DFT results

interstitial H atom in the vicinity of the a-La2O3/a-SiO2 interface, in amorphous La2O3, 1.6 Å away from interface 1, relaxed coordination 1 × La + 1 × O in charge state +1 and 3 × La in charge state -1; HSE06 (remark: one site in one model; not converged with the cell's size; its depth differs with its charge; this method missed its lab check); +1/-1 trap level above the valence band edge of amorphous La2O3: 3.33 eV; trap depth below the conduction band of amorphous La2O3, +1/-1 transition: 1.39 eV; +1/-1 trap level above the valence band edge of amorphous SiO2: 5.41 eV; trap depth below the conduction band of amorphous SiO2, +1/-1 transition: 2.06 eV